crystal & space group & system & method & net magnetic moment μ [μ_B/atom] \\
\hline
tetragonal NiNa$_{2}$Cl$_{4}$ & I4$_{1}$/amd & ferromagnetic configuration & DFT-PBEsol & 0.29 \\